Calculated properties

PBEsol gives tetragonal AuRaSeF [#129] a theoretical minimum vertical band gap of 0.210 eV. PBEsol gives tetragonal Ru$_{2}$YSrGe$_{2}$ [#99] a mean atomic volume of 21.2 Å^3/atom. HSE06 gives monoclinic Ag$_{2}$K$_{3}$CsSb$_{2}$ [#6] a formation enthalpy of -0.45 eV per atom. PBEsol gives cubic RhMgRbH$_{6}$ [#216] a formation enthalpy of -0.20 eV per atom. LDA predicts that trigonal B$_{3}$GaP$_{4}$ [#156] has a theoretical band gap E$_{g}$ of 0.00 eV. HSEsol+SOC gives cubic WZr$_{3}$ [#223] a mean atomic volume of 20.0 Å^3/atom. r2SCAN predicts that Mg3CdTe4 [P-43m] has a wavenumber of the lowest-lying optical phonon at the Brillouin zone centre (negative if imaginary) of 46.18 cm^-1. r²SCAN+SOC gives orthorhombic RhW [#51] (-1.2% biaxial strain in the (010) plane) (remark: doubtful) a total energy per atom referenced to zero strain of 8.924 meV per atom. r2SCAN predicts that monoclinic InAl$_{3}$Ba$_{2}$Se$_{4}$Te$_{4}$ [#6] has a direction-averaged hole mass m$_{h}$ (harmonic mean) of 0.692 m_e, a maximum zone-centre phonon frequency ω$_{max}$ of the modelled cell of 390.6 cm^-1 and a mixing energy relative to BaAl$_{2}$Se$_{2}$Te$_{2}$ and BaIn$_{2}$Se$_{2}$Te$_{2}$ in the Cccm structure of 5.970 meV per atom. PBEsol gives orthorhombic Al$_{4}$InNAs$_{4}$ [#44] a wavenumber of the lowest-lying optical phonon at the Brillouin zone centre (negative if imaginary) of 44.02 cm^-1. r²SCAN+D4 predicts that zinc blende InN (+1.2% uniaxial strain along [111]) has a total energy per atom referenced to zero strain of 1.432 meV per atom and a uniaxial stress (+ tensile, − compressive) of 2.559 GPa. r²SCAN-L gives trigonal Hf$_{3}$C$_{2}$N [#164] a formation enthalpy of -1.44 eV per atom.